{"compound": "aqueous reaction between the NH2O⁻ anion and SiF3-CH2SiH3 (a cluster analogue of SiC or SiCO) that breaks the Si–C linkage", "system": "microsolvated by 3 extra waters, 1 mol/L etchant, associative route", "method": "ωB97M-V/SMD//B3LYP-D4", "remark": "this method missed its lab check", "electronic energy change from the separated reactants to the fourth transition state (transfer of hydrogen) [kJ mol⁻¹]": -15.4, "ΔEel for separated reactants → Int4 (adduct) [kJ mol⁻¹]": -113.4, "electronic energy of the fifth transition state relative to the separated reactants (Si-C breaks and H transfer) [kJ/mol]": -22.0, "electronic energy of the exit-channel complex relative to the separated-reactant asymptote [kJ mol⁻¹]": -208.7}